Simulation summary

Q: What does WC give for cubic HfO3Sr?
A: The Hill shear modulus is 102.8 GPa, the isotropic Young's modulus in the Voigt–Reuss–Hill (VRH) scheme is 257.1 GPa, the elastic stiffness c11 is 367.2 GPa, the elastic stiffness c12 is 74.52 GPa and the elastic stiffness c44 is 80.87 GPa.
In the lab, HfO3Sr (orthorhombic perovskite, Pnma) shows a shear modulus of 87.9 GPa (ceramic, 298 K, 91% dense, ultrasonic pulse-echo) and a Young's modulus of 220 GPa (ceramic, 298 K, 91% dense, ultrasonic pulse-echo).

Task: estimate the DFT (LDA) result for AsIrPPb (No. 156) (biaxial ε∥ = -2%, (0001) plane).
Answer: theoretical VBM–CBM gap 0.00 eV

Task: estimate the RPBE result for SnTi2 (No. 194) (remark: doubtful).
Answer: average DOS within approximately ±0.2 eV of the Fermi level 0.573 states/eV per atom

Q: What does LAK give for Mn3NSn (No. 166) (biaxial ε∥ = +0.5%, (0001) plane)?
A: The average DOS within approximately ±0.4 eV of the Fermi level is 0.373 states/eV per atom and the max. atomic spin moment ms is 3.438 μB.
In experiments on unstrained Mn3NSn (T1 tetragonal (c/a > 1)), the ordered moment is 3.5 μB (for Mn, Mn(III) site, approximate, preliminary data, neutron diffraction).

Q: What does DFT (LDA) give for AlC2Mo3 MAX phase?
A: The average DOS within approximately ±0.4 eV of the Fermi level is 0.699 states/eV per atom.

Task: estimate the DFT-PBE result for RhCo (Fd-3m).
Answer: total magnetic moment per atom 1.11 μ_B/atom

Q: What does DFT-r2SCAN give for CNTi4V2 (No. 164)?
A: The volume is 13.0 Å3/atom.

Q: What does DFT-PBE give for ZrMo2Nb2N5 (Imm2)?
A: The average DOS within approximately ±0.2 eV of the Fermi level is 0.417 states/eV per atom.

Q: What does DFT-PBE give for Li2NbO6Sb (No. 148)?
A: The elastic stiffness c13 is 97.61 GPa, the elastic stiffness c33 is 254.4 GPa, the elastic stiffness c44 is 112.8 GPa, the Poisson's ratio (Voigt–Reuss–Hill average) is 0.220, the longitudinal sound speed in the polycrystalline material is 7.379 km/s and the transverse acoustic velocity vT in polycrystalline form is 4.419 km/s.

Q: What does DFT-PBEsol give for SrCaO2 (Pnma)?
A: The theoretical lowest direct bandgap is 3.139 eV.

Q: What does PBE+D3(BJ) give for AlOF (Pmmn)?
A: The lowest optical phonon frequency at Γ (imaginary shown as negative) is 217.9 1/cm, the average high-frequency dielectric constant is 2.468 and the orientationally averaged refractive index in the long-wavelength limit is 1.571.

Q: What does WC give for Ba3ReH7 (P63/mmc) (on the lattice of Ca3ReH7)?
A: The average DOS within approximately ±0.4 eV of the Fermi level is 0.235 states/eV per atom.